Computed values

When the (101) surface of Li2TaO3 in Immm (ending in TaO over Li) is calculated with r²SCAN, the work function Φ is 3.11 eV.

When the (001) face of Pt3Co2 in I4/mmm, No. 139 (terminated by Pt over Co) is calculated with r²SCAN, the work function Φ is 5.17 eV.

We ran r²SCAN on the (0001) face of AlYSi2 in P-3m1, No. 164 (terminated by Al over Si) and found that its work function Φ is 4.25 eV.

When the (10-10) surface of TmCuSi in P63/mmc (ending in half a plane of Tm over CuSi) is calculated with r²SCAN, the work function Φ is 2.52 eV.